First-principles data

DFT-PBEsol gives Ga3Cu2 (space group #164) (+2.25% uniaxial deformation along [0001]) a density of electronic states g(E) within roughly 0.2 eV on either side of the Fermi level of 0.359 states/eV per atom, a ΔE vs. the undeformed cell of 2.776 meV atom⁻¹ and a stress along the uniaxial loading direction (positive for tension) of 2.143 GPa.